First-principles data

[r²SCAN+rVV10] Np2 Rb2 S6 Zn1 (C2/m): first-neighbor distance r(Zn–S) = 2.39 angstrom, first-neighbor distance r(Np–S) = 2.66 angstrom, first-neighbor distance r(Rb–S) = 3.28 angstrom
[DFT-r2SCAN] C1 S5 Ta4 (C2/m) (remark: metallic, and in good metals electrons carry most of the heat): Pugh's ratio B/G = 1.42, longitudinal speed of sound = 4.60 km s⁻¹, shear sound velocity = 2.77 km s⁻¹, vm = 3.06 km s⁻¹, Debye temperature θD = 353 K, minimum lattice thermal conductivity = 0.85 W m-1 K-1
[DFT-r2SCAN] Nb1 O6 Sr2 Ta1 (Fm-3m): highest O NQR frequency = 0.031 MHz
[DFT-r2SCAN] Al1 Ir1 V6 (Pm-3): average volume per atom = 13.5 Å3/atom
[r²SCAN+rVV10 shifted to the HSE06 gap] Rb3Tl2Br9 (P-3m1): zero-frequency electronic refractive index = 2.16, optical permittivity ε_opt = 4.65, refractive index at 589 nm = 2.13, long-wavelength Δn = 0.023, birefringence at 589 nm = 0.047, photon energy at which the direct absorption coefficient reaches 1 μm⁻¹ = 1.15 eV
[r²SCAN+rVV10] ordered W0.5Mo0.5Se2 (P-3m1): incompressibility = 51 GPa
[DFT-r2SCAN] Ba4 Ga1 Sn1 (P-1) (remark: metallic, and in good metals electrons carry most of the heat): Pugh's ratio B/G = 1.82, longitudinal speed of sound = 2.53 km s⁻¹, shear sound velocity = 1.43 km s⁻¹, vm = 1.59 km s⁻¹, Debye temperature θD = 133 K, minimum lattice thermal conductivity = 0.24 W m-1 K-1
[r²SCAN+rVV10] Bi3 In1 Na4 Te8 (R-3m): hull distance = 12 meV atom⁻¹, E_coh = 2.83 eV/atom, crystallographic density Dx = 6.08 g/cm3, spin-orbit-corrected formation energy per atom = -0.603 eV/atom